Compound & Space group & Case & Method & Remark & Substitutional energy [eV] \\
\hline
wurtzite cadmium selenide & - & substitutional silicon impurity at the selenium site, substituted fraction x = 1/18 & MACE-MPA-0+D3(BJ) (machine-learned potential) & - & 3.14 \\
Ba$_{5}$InAl$_{5}$ & #187 & substitutional cadmium impurity at the aluminum site (4-fold site), substituted fraction x = 1/15 & HSE06 hybrid DFT & doubtful: the cells may differ in a second way, such as a distortion that only some of them made, so their differences needn't come from the stated change & 0.17 \\
B2 iron monosilicide & - & substitutional manganese impurity at the iron site, substituted fraction x = 1/16 & r2SCAN meta-GGA & - & -0.26 \\
MoReSn$_{2}$S$_{8}$ & #1 & substitutional antimony impurity at the tin site (site 1 of 2), substituted fraction x = 1/6 & DFT-LDA & doubtful: it includes the strain energy of another functional's geometry & 0.43 \\
Ba$_{5}$La$_{3}$S$_{8}$ & #166 & substitutional bromine impurity at the sulfur site (next to 4 Ba and 2 La), substituted fraction x = 1/16 & HSE06 hybrid DFT & - & 1.35 \\
L12 Fe3Ga & Pm-3m & Cu substituting for Ga, 1 in 8 & r2SCAN meta-GGA & - & 1.08 \\
beta-zinc molybdate & - & substitutional tin impurity at the molybdenum site, substituted fraction x = 1/4 & TM & doubtful: it includes the strain energy of another functional's geometry & 5.09 \\
Cr & Pm-3n & Ti substituting for Cr (14-fold site), 1 in 32 & r2SCAN meta-GGA & - & 0.28 \\